Formula	System	Functional	Remark	Harmonic vibrational frequency shift on substituting ¹⁰B for the defect's ¹¹B [1/cm]
wurtzite gallium nitride	Fe_Ga-B_Ga pair, charge 0, C1 symmetry, local vibrational mode: the 3rd highest of 7	r²SCAN	may lie within the host's longitudinal optical band	13.8